Computed values

Calculations on WSi₂ (C11b), (114)[11̄0] symmetric tilt GB, Co on Si site (area per solute atom of 0.82 nm²) with RPBE (remark: not checked against measurements) yield a segregation energy from a substitutional site in bulk WSi2 (negative if bound) (most stable site) of -2.37 eV.